VMoTe4 (P-6m2) was studied in r2SCAN+rVV10, where its hole mass (in the ab plane) equals 1.8 m_e and its hole mass (along c) equals 1.3 m_e.